Calculated properties

1. NbIrCo [P63/mmc], at 4 GPa: DFT (LDA) average volume per atom 13.2 A^3/atom
2. InBi [P4/nmm], +1.6% biaxial strain in the (001) plane: rev-vdW-DF2 (remark: without LO-TO splitting) highest-frequency Γ mode without LO–TO splitting 107 cm^-1
3. Ti2Ir2BiSb [P-4m2]: DFT (LDA) θD^el 279.7 K
4. alpha-germanium nitride, biaxial ε∥ = +3.6%, (11-20) plane: DFT-r2SCAN cell length a 8.389 angstrom, c 6.154 angstrom, theoretical density 5.007 g/cm3, average distance from each atom to its closest neighbor 1.852 angstrom, minimum distance from N to its nearest neighbors 1.839 angstrom, longest N bond length in the first coordination shell 1.888 angstrom [measured: unstrained Ge3N4 (α, P31c): a = 8.196, c = 5.93 Å, density 5.25 g/cm³]
5. Ti2NbAu [P4/mmm]: PET-MAD-S 1.6 (machine-learned potential) E_f -0.28 eV per atom
6. tetragonal HfCr2N [P4/nmm, tetragonal]: MACE-MPA-0 (machine-learned potential) Voigt–Reuss–Hill shear modulus 96.55 GPa, isotropic Young's modulus in the Voigt–Reuss–Hill (VRH) scheme 255.7 GPa, C11 417.6 GPa, C12 162.7 GPa, C13 143.5 GPa, C33 444.6 GPa
7. trigonal ordered Zn0.5Cd0.5HOCl [P3m1, trigonal]: MACE-MPA-0+D3(BJ) (machine-learned potential) E_f -1.30 eV per atom
8. Lu2Sc4Bi3Te3 [C2/m]: PET-OMAD-S (machine-learned potential) K0 60 GPa
9. rhombohedral germanium selenide [R-3m, rhombohedral]: r2SCAN+rVV10 cell length a 3.758 angstrom, c 23.24 angstrom, theoretical density 5.313 g/cm3, average distance from each atom to its closest neighbor 2.547 angstrom, minimum distance from Se to its nearest neighbors 2.547 angstrom, longest Se bond length in the first coordination shell 2.547 angstrom [measured: GeSe (orthorhombic, Pnma): density 5.52 g/cm³]
10. monoclinic lanthanum scandate [P21/m, monoclinic]: DFT-PBEsol average electron effective mass 0.74 m_e
11. triclinic ordered Zn0.5Cd0.5SiP1.5As0.5 [P1, triclinic]: DFT-PBEsol (remark: doubtful) static relative permittivity 13.6
12. orthorhombic MoPt [Pmma, orthorhombic], uniaxially strained by -1% along [001]: LDA (VWN) theoretical band gap Eg 0.00 eV